Simulation summary

## bare W(110), surface W atom (bonded to 10 W, and to 2 C and Mo of the adsorbate; level with the adsorbate-free surface's top heavy atom) beside the adsorbed product of the step Mo(CO)6 → Mo(CO)5* + CO*, coverage 0.88 per nm²
PBEsol ΔSCF on r2SCAN+rVV10 geometries results
remark: its lab check passed, but had no case like this; the product may have lower forms
core-level W 4f7/2 binding energy (from the Fermi level, calibrated to one measured line): 31.04 eV
core-level W 4f7/2 binding-energy shift (relative to the substrate's own line): -0.35 eV

## hydrolytic Si–O bond scission in water for the SiH(OSiH3)2–OSiH3 cluster model of hydrogen silsesquioxane (HSQ), 3 additional explicit water molecules, pure water, associative mechanism
LC-ωPBE-D3(BJ)/SMD//B3LYP-D4 results
remark: this method missed its lab check
Gibbs energy barrier at 25 °C (largest rise from the reactants or any minimum reached first): 85.5 kJ/mol
log10 of the Eyring rate per bond in s⁻¹ (25 °C, in pure water): -2.2